DFT results

DFT (PBEsol) predicts that a neutral Sb monovacancy (V_Sb) in tetragonal Ni₅Ga₂Sb [I4/mmm] (relative to the pure elements, supercell of 32 atoms) has an E_form of 2.83 eV. rSCAN gives a neutral Ta monovacancy (V_Ta) in cubic HfTaFe₄ [F4̄3m] (relative to the pure elements, supercell of 24 atoms) (remark: doubtful: it includes the strain energy of another functional's geometry) an E_form of 2.91 eV. r2SCAN+rVV10+SOC predicts that a neutral Rh monovacancy (V_Rh) (next to 9 Rh and 3 W) in hexagonal WRh₅ [P6̄2m] (36-atom host supercell, W-rich regime) has an E_form of 1.61 eV. HSE06 hybrid DFT predicts that a neutral Zr interstitial in Zr5In3 [P63/mcm] (32-atom cell, Zr-rich) (remark: doubtful: it includes the strain energy of another functional's geometry) has an E_form of 1.72 eV. TM predicts that a neutral C monovacancy (V_C) in trigonal Zr₂C [P3̄m1] (27-atom host supercell, C-rich regime) (remark: doubtful: it includes the strain energy of another functional's geometry) has an E_form of 2.73 eV. TM predicts that a neutral Te vacancy (site 1 of 2) in RhPd3Te6 [R3] (30-atom cell, from the pure elements) (remark: doubtful: it includes the strain energy of another functional's geometry) has an E_form of 1.66 eV. DFT (PBEsol) predicts that a neutral P monovacancy (V_P) (site 2 of 3) in monoclinic In₅Ga₂P₃Sb₄ [Cm] (relative to the pure elements, supercell of 42 atoms) has an E_form of 1.77 eV. DFT (PBEsol) gives a neutral Ti-on-Pt antisite (Ti_Pt) in orthorhombic Ti₃Pt₂NiSi₃ [Imm2] (relative to the pure elements, supercell of 36 atoms) an E_form of 4.97 eV. r2SCAN meta-GGA gives a neutral Hf monovacancy (V_Hf) (site 2 of 2) in rhombohedral Hf₂CSn [R3m] (relative to the pure elements, supercell of 28 atoms) an E_form of 3.97 eV. r2SCAN meta-GGA gives a neutral vanadium monovacancy (v_V) (site 3 of 3) in rhombohedral V₅Al₂C₃ [R3̄m] (relative to the pure elements, supercell of 40 atoms) an E_form of 3.42 eV. DFT (PBEsol) predicts that a neutral C interstitial in BaGe3 [I4/mmm] (32-atom cell, from the pure elements) has an E_form of 2.30 eV. DFT (PBEsol) predicts that the neutral H interstitial (Hᵢ) in tetragonal Sr₁₄CaMg [P4/mmm] (relative to the pure elements, supercell of 32 atoms) has an E_form of -0.81 eV. HSE06 hybrid DFT predicts that a neutral Sn monovacancy (V_Sn) (next to 4 Au and 2 Cu) in monoclinic Au₂Cu₃InSn₆ [Cm] (relative to the pure elements, supercell of 36 atoms) (remark: doubtful: it includes the strain energy of another functional's geometry) has an E_form of 0.87 eV. DFT (PBEsol) predicts that a neutral Rb interstitial in RbKSe5 [Cm] (28-atom cell, from the pure elements) has an E_form of -0.04 eV. r2SCAN meta-GGA gives a neutral Cu vacancy in Pt3Cu2 [P4/m] (30-atom cell, Pt-rich) an E_form of 1.02 eV. mBEEF predicts that a neutral C monovacancy (V_C) (next to 4 Al) in monoclinic Al₄Ta₂C₅ [C2/m] (relative to the pure elements, supercell of 33 atoms) (remark: doubtful: it includes the strain energy of another functional's geometry) has an E_form of 1.40 eV. HSE06 hybrid DFT gives a neutral Ar interstitial in MgZr3C2 [P63/mmc] (36-atom cell, from the pure elements) (remark: doubtful: it includes the strain energy of another functional's geometry) an E_form of 3.50 eV. mBEEF gives a neutral C-on-Si antisite (3-fold site) in GeSi4C5 [C2] (40-atom cell, from the pure elements) (remark: doubtful: it includes the strain energy of another functional's geometry) an E_form of 2.76 eV. TM predicts that a neutral Ag vacancy in AgCuAl6 [Fm-3m] (32-atom cell, from the pure elements) (remark: doubtful: it includes the strain energy of another functional's geometry) has an E_form of 0.55 eV. DFT (PBEsol) predicts that a neutral Nb-on-Ga antisite (Nb_Ga) in cubic Nb₆PdGa [Pm3̄] (relative to the pure elements, supercell of 32 atoms) has an E_form of 0.59 eV. HSE06 hybrid DFT predicts that a neutral Ta vacancy in TaO2F [Imma] (32-atom cell, from the pure elements) (remark: doubtful: it includes the strain energy of another functional's geometry) has an E_form of 16.61 eV. DFT (PBEsol) gives a neutral Ti vacancy (next to 1 Al, 12 Mn and 3 Ti) in Ti3Mn8Al [P3m1] (36-atom cell, from the pure elements) an E_form of 4.46 eV. r2SCAN meta-GGA predicts that a neutral Si-on-B antisite (Si_B) in tetragonal LaMn₂BSi₂ [P4/mmm] (relative to the pure elements, supercell of 24 atoms) (remark: doubtful: the cells may be in different spin or electronic states, so their differences needn't come from the stated change) has an E_form of 1.82 eV. r2SCAN meta-GGA gives a neutral vanadium monovacancy (v_V) in monoclinic Ti₃V₂C₅ [C2/m] (relative to the pure elements, supercell of 30 atoms) an E_form of 6.74 eV.